DFT results

Calculations on TaAgCuAl (space group P4mm) with GGA-PBEsol yield a density of 10.54 g/cm3, an average nearest-neighbor distance of 2.632 Å, a unit-cell parameter a of 2.849 Å, a cell parameter along the c axis of 7.365 Å and an avg. NN distance at the Ta site (12 neighbors) of 2.857 Å.
With GGA-PBEsol, we obtain for antiperovskite La3AlN (space group Pm-3m) an average volume per atom of 25.5 Å³ per atom.
Calculations on Ca3Li (space group Pm-3m) with GGA-PBE yield a mean density of states in a window of roughly ±0.4 eV centred on E_F of 1.038 states/eV per atom.
Calculations on ScAlN2 (space group P-4m2) with HSEsol yield a calculated E_gap of 3.34 eV.